Simulation summary

formula	symmetry	method	result	experiment
CaCl<sub>4</sub>K<sub>2</sub>	Pbam	r2SCAN+rVV10 shifted to the HSE06 gap	index of refraction for a-polarized light (589 nm) 1.61; refractive index n<sub>b</sub> at 589 nm 1.61; refractive index at 589 nm for light polarized along c 1.62	-
K<sub>2</sub>N<sub>4</sub>PTa	I-4	r2SCAN shifted to the HSE06 gap	n<sub>o</sub>(589 nm) 2.19; refractive index at 589 nm for light polarized along c 2.17	-
NASICON-type O<sub>24</sub>P<sub>6</sub>SnTi<sub>4</sub>	-	r2SCAN shifted to the HSE06 gap	n<sub>o</sub>(589 nm) 1.93; refractive index at 589 nm for light polarized along c 1.99	-
Co<sub>2</sub>GaSbV<sub>2</sub>	I-42d	r2SCAN shifted to the HSE06 gap	n<sub>o</sub>(589 nm) 8.78; refractive index at 589 nm for light polarized along c 8.32	-
GeNbO<sub>12</sub>P<sub>3</sub>	R3c	r2SCAN shifted to the HSE06 gap	n<sub>o</sub>(589 nm) 1.77; refractive index at 589 nm for light polarized along c 1.75	-
Cs3Pb2Br7	I4/mmm	r2SCAN shifted to the HSE06 gap + spin-orbit coupling	n<sub>o</sub>(589 nm) 2.23; refractive index at 589 nm for light polarized along c 2.12	-
LiBaCoH6	P312	r2SCAN shifted to the HSE06 gap	n<sub>o</sub>(589 nm) 1.95; refractive index at 589 nm for light polarized along c 1.99	-
As<sub>2</sub>Ba<sub>3</sub>Ca<sub>3</sub>P<sub>4</sub>	P-62m	r2SCAN+rVV10 shifted to the HSE06 gap	n<sub>o</sub>(589 nm) 2.93; refractive index at 589 nm for light polarized along c 4.03	-
Br<sub>2</sub>Mn<sub>2</sub>Se	R-3m	r2SCAN+rVV10 shifted to the HSE06 gap	n<sub>o</sub>(589 nm) 2.35; refractive index at 589 nm for light polarized along c 2.26	Br2Mn2Se (high-temperature phase): refractive index 1.68 (at 589 nm, brownish form after heating to 100 C); Br2Mn2Se (phase not stated): refractive index 1.64 (mean index, yellow-grey form)
Bi<sub>2</sub>F<sub>8</sub>Ra	C2/m	r2SCAN shifted to the HSE06 gap + spin-orbit coupling	refractive index at 589 nm in a direction 39° from the a axis 1.80; refractive index n<sub>b</sub> at 589 nm 1.81; index of refraction at 589 nm for light polarized 29° from the c-axis 1.82	-
FeO<sub>6</sub>SbSn	P4<sub>2</sub>nm	r2SCAN+U shifted to the HSE06 gap	n<sub>o</sub>(589 nm) 2.05; refractive index at 589 nm for light polarized along c 2.15	-
Ag<sub>2</sub>BaSe<sub>3</sub>SiTe	P1	r2SCAN+rVV10 shifted to the HSE06 gap	refractive index at 589 nm in a direction 39° from the a axis 2.76; principal refractive index at 589 nm (33° from b) 2.96; index of refraction at 589 nm for light polarized 48° from the c-axis 3.05	-
Ba<sub>3</sub>BiFe<sub>2</sub>O<sub>8</sub>	P-3m1	r2SCAN+U shifted to the HSE06 gap	n<sub>o</sub>(589 nm) 2.58; refractive index at 589 nm for light polarized along c 2.64	-
Br<sub>6</sub>PuTl<sub>2</sub>	P-31m	r2SCAN+rVV10 shifted to the HSE06 gap	n<sub>o</sub>(589 nm) 2.38; refractive index at 589 nm for light polarized along c 1.99	-
AtLiO<sub>3</sub>	P6<sub>3</sub>	r2SCAN shifted to the HSE06 gap + spin-orbit coupling	n<sub>o</sub>(589 nm) 2.47; refractive index at 589 nm for light polarized along c 2.22	-
C<sub>11</sub>H<sub>9</sub>Cl<sub>2</sub>NO<sub>6</sub>	P-1	r2SCAN+rVV10 shifted to the HSE06 gap	RI at 589 nm (almost normal to the bc plane) 1.74; principal refractive index at 589 nm (16° from b) 2.02; index of refraction at 589 nm for light polarized 14° from the c-axis 2.42	-